1. Hf(HN(CH3)2)(N(CH3)2)2N adsorbed on Hf/N-terminated HfN(100): rev-vdW-DF2 nearest surface N distance from adsorbate Hf 2.19 Å, shortest adsorbate-surface Hf-Hf bond length 3.02 Å, nearest surface Hf distance from adsorbate N 2.01 Å, max. Hf-N bond length (adsorbate) 2.41 Å, max. C-N bond length (adsorbate) 1.48 Å